Computed values

Ga₆ScLa (space group P4/mmm, #123) by r²SCAN => stiffness coefficient c11 123 GPa, stiffness coefficient c12 41.8 GPa, stiffness coefficient c13 46.5 GPa, stiffness coefficient c33 121 GPa, stiffness coefficient c44 42.6 GPa, stiffness coefficient c66 33.6 GPa
BiInCo₂Nb₂ (space group I4̄2d, #122) by r²SCAN => stiffness coefficient c11 292 GPa, stiffness coefficient c12 89.9 GPa, stiffness coefficient c13 89.3 GPa, stiffness coefficient c33 287 GPa, stiffness coefficient c44 56.5 GPa, stiffness coefficient c66 57.6 GPa
Ir₂CoMo (space group Amm2, #38) by r²SCAN => stiffness coefficient c11 551 GPa, stiffness coefficient c12 194 GPa, stiffness coefficient c13 173 GPa, stiffness coefficient c22 542 GPa, stiffness coefficient c23 198 GPa, stiffness coefficient c33 540 GPa
poitevinite (CuSO₄·H₂O) by r²SCAN => stiffness coefficient c24 -2.5 GPa, stiffness coefficient c25 -4.6 GPa, stiffness coefficient c26 -5.6 GPa, stiffness coefficient c34 3.0 GPa, stiffness coefficient c35 -3.2 GPa, stiffness coefficient c36 -5.0 GPa
Pd₂Sr₃Sb₃ (space group Cmcm, #63) by r²SCAN+rVV10 => stiffness coefficient c44 33.6 GPa, stiffness coefficient c55 36.9 GPa, stiffness coefficient c66 35.7 GPa
Ru₂MgO₈ (space group P1, #1) by r²SCAN+rVV10 => stiffness coefficient c45 -0.7 GPa, stiffness coefficient c46 -1.3 GPa, stiffness coefficient c56 -5.5 GPa
Bi₂Ga₂Au₃ (space group C2/m, #12) by r²SCAN => stiffness coefficient c44 13.0 GPa, stiffness coefficient c55 21.0 GPa, stiffness coefficient c66 4.6 GPa, stiffness coefficient c15 -11.6 GPa, stiffness coefficient c25 -8.9 GPa, stiffness coefficient c35 -1.2 GPa
Na₂Sb₄O₇ (space group C2/c, #15) by r²SCAN => stiffness coefficient c46 -3.3 GPa
CuC₃H₆S₃I (space group P1̄, #2) by r²SCAN+rVV10 => stiffness coefficient c24 3.1 GPa, stiffness coefficient c25 0.7 GPa, stiffness coefficient c26 1.8 GPa, stiffness coefficient c34 -1.3 GPa, stiffness coefficient c35 -3.5 GPa, stiffness coefficient c36 3.3 GPa
BaSnV2O8 (space group C2/m) by r²SCAN => stiffness coefficient c46 -8.0 GPa
MnCaF₄ (space group I4/mcm, #140) by r²SCAN+U => stiffness coefficient c11 143 GPa, stiffness coefficient c12 25.4 GPa, stiffness coefficient c13 32.6 GPa, stiffness coefficient c33 167 GPa, stiffness coefficient c44 13.3 GPa, stiffness coefficient c66 32.6 GPa
WSeS (space group P-3m1) by r²SCAN+rVV10 => stiffness coefficient c11 229 GPa, stiffness coefficient c12 49.7 GPa, stiffness coefficient c13 10.6 GPa, stiffness coefficient c33 49.3 GPa, stiffness coefficient c44 15.8 GPa, stiffness coefficient c14 0.1 GPa
Ag₄P₂S₇ (space group C2/c, #15) by r²SCAN => stiffness coefficient c11 67.2 GPa, stiffness coefficient c12 29.9 GPa, stiffness coefficient c13 22.4 GPa, stiffness coefficient c22 59.3 GPa, stiffness coefficient c23 19.1 GPa, stiffness coefficient c33 53.1 GPa
C4H6CuO6 (space group P21/c) by r²SCAN+rVV10 => stiffness coefficient c46 -7.0 GPa
La₆AsP₅ (space group C2/m, #12) by r²SCAN+rVV10 => stiffness coefficient c11 137 GPa, stiffness coefficient c12 40.7 GPa, stiffness coefficient c13 53.1 GPa, stiffness coefficient c22 137 GPa, stiffness coefficient c23 53.2 GPa, stiffness coefficient c33 125 GPa
C4H11NO2 (space group P21/c) by r²SCAN+rVV10 => stiffness coefficient c11 20.5 GPa, stiffness coefficient c12 9.4 GPa, stiffness coefficient c13 16.0 GPa, stiffness coefficient c22 20.5 GPa, stiffness coefficient c23 13.3 GPa, stiffness coefficient c33 31.1 GPa
Na₅GeAs₃ (space group P2₁/c, #14) by r²SCAN => stiffness coefficient c46 0.7 GPa
GaMg₂Ge (space group P2₁/m, #11) by r²SCAN => stiffness coefficient c44 28.8 GPa, stiffness coefficient c55 30.5 GPa, stiffness coefficient c66 48.6 GPa, stiffness coefficient c15 -14.5 GPa, stiffness coefficient c25 -11.1 GPa, stiffness coefficient c35 8.3 GPa
Ni3Cu2Zn2 (space group C2/m) by r²SCAN => stiffness coefficient c46 4.2 GPa
IrCoFeV (space group Pmmm, #47) by r²SCAN => stiffness coefficient c44 162 GPa, stiffness coefficient c55 164 GPa, stiffness coefficient c66 152 GPa
Sr₃NF₃ (space group Pm3̄m, #221) by r²SCAN => stiffness coefficient c11 142 GPa, stiffness coefficient c12 25.9 GPa, stiffness coefficient c44 33.7 GPa
NiCo₆Ti₅ (space group Immm, #71) by r²SCAN => stiffness coefficient c44 103 GPa, stiffness coefficient c55 65.5 GPa, stiffness coefficient c66 101 GPa
Rb2U2O7 (space group P21/c) by r²SCAN => stiffness coefficient c11 82.7 GPa, stiffness coefficient c12 40.0 GPa, stiffness coefficient c13 30.2 GPa, stiffness coefficient c22 125 GPa, stiffness coefficient c23 56.2 GPa, stiffness coefficient c33 171 GPa
CsK2Ho(PO4)2 (space group P-3m1) by r²SCAN => stiffness coefficient c11 146 GPa, stiffness coefficient c12 41.3 GPa, stiffness coefficient c13 45.3 GPa, stiffness coefficient c33 59.6 GPa, stiffness coefficient c44 34.4 GPa, stiffness coefficient c14 -12.1 GPa